Nb$_{2}$V$_{4}$O$_{9}$ (space group P3c1), double counting: following, bands: r2scan, kelvin: 600, wavelength: 633
functional: r2SCAN+DMFT at 600 K with no U on the anions, paramagnetic, at long wavelengths
long-wave refractive index by DMFT: 2.48